Computed values

Crystal & Symmetry & Case & Functional & Result \\
\hline
Cs2CdS2 & Ibam & (010) biaxial strain, ε = -0.8% & DFT-PBEsol & volume per atom 33 Å³ per atom \\
Mn2GaSi & P4/mmm & at the lattice parameters of Mn2AlSi & DFT-PBEsol & avg. NN distance rNN 2.437 Å; mean distance d_avg of the 14 nearest atoms from the Ga site 2.663 Å \\